Calculated properties

Task: estimate the HISS result for an AgInZrTe3(010) slab (P2_1/m) (8.2 Å thick film) (remark: doubtful: it includes the strain energy of another functional's geometry).
Answer: surface energy 0.3 J/m²

Q: What does optPBE-vdW give for a CoAl12(001) slab (Im-3) (7.4 Å thick film) (remark: doubtful: it includes the strain energy of another functional's geometry)?
A: The surface energy is 1.0 J/m².